Computed values

When CsKAsH (P3m1) is calculated with BEEF-vdW, the atomic volume is 36.9 Å3/atom.
We ran HISS on Mg3AlN3 (P4/mmm) and found that its atomic volume is 11.8 Å3/atom.
When Hf3STe5 (R3) is calculated with r2SCAN+D3(BJ)+SOC, the DOS within ~0.4 eV of EF is 0.203 states/eV per atom.
When the cesium strontium magnesium sulfide Cs2SrMg2S4 (C2/m) (+1.6% biaxial strain in the (001) plane, other dimensions held) is calculated with DFT-PBEsol, the strain energy is 3.147 meV atom⁻¹ and the average in-plane normal stress (+ tensile, − compressive) is 1.058 GPa.